compound & space group & method & calculated VBM–CBM gap [eV] \\
\hline
MgInPO$_{5}$ & P2$_{1}$/c & HSE06@PBE & 4.65 \\